Compound	Space group	System	lab value	Functional	Remark	Result
Tl3AgH4	Imm2	-	-	HLE16	-	relative permittivity ε_r (electronic contribution, averaged over directions) 7.797; orientationally averaged refractive index in the long-wavelength limit 2.792
MnRu3Al2	P4/mmm	-	-	PBEsol+SOC	not the ground state	density of states N(E) averaged over approximately E_F ± 0.2 eV 0.643 states/eV per atom; maximum spin magnetic moment on a single atom 2.461 Bohr magnetons; maximum absolute local orbital moment 0.026 Bohr magnetons
SrB6	Pm-3m	same cell size and shape as CaB6	-	PET-OMat-S (machine-learned potential)	-	bulk modulus B 158 GPa
RbYbSe2	R-3m	-0.5% (0001) biaxial strain	-	GGA-PBEsol	doubtful: two programs disagree under PBEsol	cell volume per atom 29.5 Å^3/atom
MgLiP	P4/nmm	-	-	BEEF-vdW	-	formation enthalpy -0.70 eV/atom
SnGeSi4N8	Pm	-	-	GGA-PBEsol	-	lowest Γ-point phonon frequency excluding acoustic modes (imaginary reported as negative) 87.18 cm-1
Co3Pt5	Pmm2	-	-	HSE06 hybrid DFT	doubtful: the cell isn't fully relaxed	cell volume per atom 14.4 Å^3/atom
Ti3Ru4Ge4	Immm	same cell size and shape as Hf3Ru4Ge4	-	r2SCAN meta-GGA	-	calculated energy gap 0.00 eV
K2PdH6	Fm-3m	-	-	WC	-	Poisson's ratio from the Hill-averaged bulk and shear moduli 0.253; polycrystalline longitudinal sound velocity 3.424 km/s; shear sound speed (polycrystalline) 1.970 km/s; Debye temperature Θ_D from the average sound velocity 265.6 K
pyrite-type SiP2	-	-	SiP2 (phase not stated): bulk modulus = 128.4 GPa (298 K)	SevenNet-0 (machine-learned potential)	-	bulk modulus B 89 GPa
LaSc3Co4Ge2Si2	I4mm	-2% (001) biaxial strain	-	GGA-PBEsol	-	density of states N(E) averaged over approximately E_F ± 0.4 eV 0.737 states/eV per atom; E_strain 3.188 meV/atom; avg. in-plane stress (+ = tension) -1.811 GPa
C26H12Br4GaS14	P21/m	-0.8% biaxial strain in the (001) plane	-	HSE03	-	calculated energy gap 0.00 eV